First-principles data

Crystal & Space group & System & experimental value & Functional & Remark & Result \\
\hline
Rh2Co8Ni & C2/m & - & - & DFT-PBEsol & - & E_f 0.05 eV per atom \\
B₂F₈Sr & P3̄m1 & - & B2F8Sr (phase not stated): formation enthalpy = -921 kcal/mol (298 K) & DFT (LDA) & doubtful: it includes the strain energy of another functional's geometry & E_f -3.41 eV per atom \\
AgCl₆Fr₂ & Fm3̄m & - & - & PET-MAD-S 1.6 (machine-learned potential) & - & E_f -1.28 eV per atom \\
platinum digermanide & Pnnm & - & band gap = 0 eV (metallic, no gap) & DFT-HSE06 & - & calculated band gap E_g 0.00 eV \\
LaCoGe & P4/nmm & no spin & - & HISS & - & calculated band gap E_g 0.00 eV \\
InAl3P4 & Amm2 & +2% biaxial strain in the (100) plane, other dimensions held & - & GW (G0W0 from LDA) & - & calculated band gap E_g 2.01 eV \\
monoclinic RbCN & Cc & at 0.5 GPa & - & PET-OMAD-S (machine-learned potential) & - & bulk modulus 16 GPa \\
CoPd₂ & Cmcm & - & - & DFT-r2SCAN & - & mean density of states in a window of roughly ±0.2 eV centred on E_F 0.651 states/eV per atom; spin polarization ratio near the Fermi energy -69.32 %; VRH shear modulus G 64.65 GPa; VRH-averaged elastic modulus E 172.6 GPa; largest local magnetic moment (spin contribution) 2.294 Bohr magnetons; VRH Poisson's ratio 0.335 \\
CdHf₂Mo & P4/mmm & fixed Hf₂MoIn cell & - & WC & - & calculated band gap E_g 0.00 eV \\
AgBaGaMg & R3m & uniaxial strain ε = +1.2% along [0001] & - & DFT-HSE06 & - & mean density of states in a window of roughly ±0.2 eV centred on E_F 0.502 states/eV per atom; average Fermi velocity 4.350 10⁵ m/s \\
HfMg₂O₆Sb & R3 & - & - & SevenNet-0 (machine-learned potential) & - & average volume per atom 12.0 Å^3/atom \\
CuIO₂Sr₂ & R3̄m & - & - & SevenNet-l3i5 (machine-learned potential) & - & E_f -1.99 eV per atom \\